Computed values

| crystal | symmetry | measured | theory | result |
|---|---|---|---|---|
| barium lanthanum silver sulfide (BaLaAgS₃) | Cmcm | - | r2SCAN+rVV10 | density 5.14 g/cm³; energy above competing phases -20 meV/atom; cohesive energy 5.10 eV/atom |
| Ti₂CBr₂ | R3̄m | - | r2SCAN+D3 | density 5.20 g/cm³; energy above competing phases -51 meV/atom; states at Fermi level 0.24 per eV per atom |
| LiVSiO₄ | Imma | - | r2SCAN+U | density 3.92 g/cm³; energy above competing phases 32 meV/atom |
| manganese molybdenum oxide (MnMoO₄) | I4₁/a | MnMoO4 (C2/m): density = 4.05 g/cm³ | r2SCAN+U+rVV10 | density 5.27 g/cm³; energy above competing phases 37 meV/atom |
| NaU2Br6 | P-3 | - | r2SCAN+rVV10 | density 6.44 g/cm³; energy above competing phases 100 meV/atom; cohesive energy 4.06 eV/atom; states at Fermi level 0.99 per eV per atom |
| cobalt vanadium rhenium oxide (CoVReO₇) | Cmc2₁ | - | r2SCAN+U | density 3.66 g/cm³; energy above competing phases 85 meV/atom |
| K5Nd2Te3 | R-3m | - | r2SCAN | density 2.83 g/cm³; energy above competing phases 85 meV/atom; states at Fermi level 0.46 per eV per atom |
| HfCO₄ | I4₁/amd | - | PBE | density 7.42 g/cm³; energy above competing phases 172 meV/atom; cohesive energy 6.69 eV/atom |